Within r2SCAN, the (110) surface of CrMo$_{2}$ [I4/mmm] (4.3 Å thick film) (remark: doubtful) is found to have an average DOS within approximately ±0.2 eV of the Fermi level of 1.030 states/eV per atom. Within PBEsol, Ca3Sr [Pm-3m] is found to have an average DOS within approximately ±0.2 eV of the Fermi level of 1.253 states/eV per atom. Within LDA, Co$_{2}$Fe$_{2}$Mn [Imm2] (remark: doubtful) is found to have an average DOS within approximately ±0.2 eV of the Fermi level of 1.643 states/eV per atom, a spin polarization near the Fermi level of 2.00 % and a largest local magnetic moment (spin contribution) of 1.448 Bohr magnetons. A thin (001)-oriented layer of titanium disilicide (TiSi$_{2}$) (thickness ≈ 9 Å, Hf substituted for the outermost Ti) was studied in SCAN, where its average DOS within approximately ±0.2 eV of the Fermi level equals 0.541 states/eV per atom.